Computed values

r2SCAN+rVV10 gives polar orthorhombic (Pca21) ZrO2 (clamped to the polar phase's (001) plane at -2% biaxial strain, in its own lowest orientation) an ECN of Zr of 6.7, an average first-shell bond length of Zr of 2.146 Å, an ECN of O of 3.4 and an average first-shell bond length of O of 2.144 Å.